First-principles data

r2SCAN+rVV10 predicts that an S vacancy near the interface of h-BN on monolayer MoS2 (1.5 Å into the monolayer MoS2 from interface 1) (remark: one site in one model; shallow levels aren't counted; the defect moves or rebonds away from this site; includes a wider rearrangement of the stack; a broken-symmetry spin state) has an energetically favored charge state with EF at the top of the valence band of monolayer MoS2 of 0.00 e and a lowest-energy charge state when the Fermi level is at the conduction band edge of the MoS2 monolayer of -1 e.